We ran DFT-PBEsol on Cd substituting for Ca in CaPd5 in P6/mmm (1 in 6) and found that its electronic density of states near the Fermi level (within about 0.4 eV) is 0.830 states/eV per atom.
We ran DFT-PBE on a substitutional La impurity (La(Li)) in bcc Li (sublattice concentration 1/54) and found that its substitutional energy is 0.81 eV.
We ran DFT-PBE on a two-dimensional structure of In₂GaSe₂S (remark: doubtful) and found that its electron affinity χ is 4.42 eV.
We ran DFT-PBE on P substituting for N in rock-salt TiN in Fm-3m (1 in 16) and found that its substitutional energy is 3.86 eV.
When YScInAlO₆ in No. 146 is calculated with MACE-MPA-0 (machine-learned potential), the bulk modulus B0 is 168 GPa.
When AlIn₃Sb₃N in No. 160 is calculated with MS2 (remark: doubtful: it includes the strain energy of another functional's geometry), the energy of mixing ΔE_mix (reference states: In₄Sb₃N and Al₄Sb₃N, both in space group P4̄3m) is -17.59 meV atom⁻¹.
When the (001) surface plane of strontianite (SrCO₃) in No. 62 (4.2-Å-thick slab) is calculated with DFT-PBEsol, the computed Eg (direct) is 3.861 eV.
When the neutral Mn vacancy (V(Mn)) (next to 4 Fe and 8 Mn) in Mn₅Fe₃ in No. 139 (32-atom supercell) is calculated with DFT-PBEsol (remark: doubtful), the mean outward NN displacement Δr around the defect is -0.032 angstrom and the maximum host-atom displacement is 0.059 angstrom.
We ran DFT-PBEsol on the (110) NaCl-type InTe surface (17.4-Å-thick slab) (remark: doubtful) and found that its γ_surf is 0.43 J m⁻².
We ran SevenNet-l3i5 (machine-learned potential) on Mg₂TiSn₃O₁₀ in No. 8 and found that its bulk modulus B0 is 135 GPa.
When an As atom occupying a P lattice site (As(P)) (site 2 of 3) in ordered Ta₀.₅Nb₀.₅Mo₂P₃ in No. 8 (sublattice concentration 1/12) is calculated with PET-OMAD-S (machine-learned potential), the substitutional energy is 0.95 eV.
When a neutral Ga-on-Al antisite defect (Ga(Al)) in ordered In₀.₅GaAl₀.₅O₃ in No. 146 (40-atom supercell) is calculated with HSE06@PBE, the computed maximum bandgap in the neighbourhood of the Fermi energy is 3.916 eV and the computed HOMO-LUMO gap is 3.916 eV.